## laurionite-type Ba(OH)I
r²SCAN+rVV10 results
formation energy: -2.1 eV atom⁻¹

## ThCo₂Si₂ (I4/mmm, #139)
r²SCAN results
formation energy: -0.7 eV atom⁻¹

## Ca₄Rh₃H₁₂ (Im-3m, #229)
r²SCAN+rVV10 results
formation energy: -0.7 eV atom⁻¹

## Cs₂ZnO₂ (P2₁/c, #14)
r²SCAN results
formation energy: -1.4 eV atom⁻¹

## Ni₂NbSe₆ (P-3m1, #164)
r²SCAN+rVV10 results
formation energy: -0.5 eV atom⁻¹

## Ho₂RuPt (Fm-3m, #225)
r²SCAN results
formation energy: -0.9 eV atom⁻¹

## KAgMg₂Cl₆ (Pmc2₁, #26)
r²SCAN+rVV10 results
formation energy: -1.9 eV atom⁻¹

## Ge₂TeSe (Pm, #6)
r²SCAN+D4 results
formation energy: -0.1 eV atom⁻¹

## LaNi₂ (P6/mmm, #191)
r²SCAN results
formation energy: -0.3 eV atom⁻¹
experiment: LaNi2 (phase not stated): formation enthalpy -59.9 kJ/mol

## Tb₂ThNi₂ (C2/m, #12)
r²SCAN results
formation energy: -0.3 eV atom⁻¹

## Bi₂InS₄Cl (C2/m, #12)
vdW-DF3-opt2 results
formation energy: -0.6 eV atom⁻¹

## WGa₄ (Im-3m, #229)
r²SCAN results
formation energy: -0.1 eV atom⁻¹

## VCoNi₂ (I4/mmm, #139)
r²SCAN results
formation energy: -0.1 eV atom⁻¹

## Sc₂CF₂ (P-3m1, #164)
r²SCAN results
formation energy: -2.7 eV atom⁻¹

## Zr₂TaNb (Immm, #71)
r²SCAN+rVV10 results
formation energy: 0.2 eV atom⁻¹

## PbSn(BO₃)₂ (R-3, #148)
r²SCAN+rVV10 results
formation energy: -2.2 eV atom⁻¹

## La₃Si (I4/mmm, #139)
GGA-PBE results
formation energy: -0.2 eV atom⁻¹

## LaThNi₂ (Pmmn, #59)
r²SCAN+rVV10 results
formation energy: -0.3 eV atom⁻¹

## GdCuO₂ (R-3m, #166)
r²SCAN results
formation energy: -2.5 eV atom⁻¹

## LiRuGa₂ (Fm-3m, #225)
r²SCAN results
formation energy: -0.4 eV atom⁻¹

## HfGeS (P4/nmm, #129)
r²SCAN results
formation energy: -1.2 eV atom⁻¹

## PtAu5Cd (Cm)
r²SCAN results
formation energy: -0.1 eV atom⁻¹

## BeAlBO4 (R3)
r²SCAN results
formation energy: -2.9 eV atom⁻¹

## Ag2MnTeO6 (P-31c)
r²SCAN+U results
formation energy: -1.1 eV atom⁻¹

## Rb5TeCl3 (P4/mmm)
r²SCAN+rVV10 results
formation energy: -1.9 eV atom⁻¹

## K₃W₂Co₄As₆ (Immm, #71)
r²SCAN results
formation energy: -0.3 eV atom⁻¹

## YbCu2 (P63/mmc)
r²SCAN results
formation energy: -0.2 eV atom⁻¹

## MgGa₂Se₄ (I-4, #82)
HSE06+D3 results
formation energy: -0.9 eV atom⁻¹

## Ca₄AsCl₅ (C2/m, #12)
r²SCAN+rVV10 results
formation energy: -2.5 eV atom⁻¹

## YRhSi (Pnma, #62)
r²SCAN results
formation energy: -1.1 eV atom⁻¹

## InZr₂SbO₈ (C2/m, #12)
r²SCAN results
formation energy: -2.7 eV atom⁻¹

## La₂ScRh₃ (Immm, #71)
r²SCAN results
formation energy: -0.8 eV atom⁻¹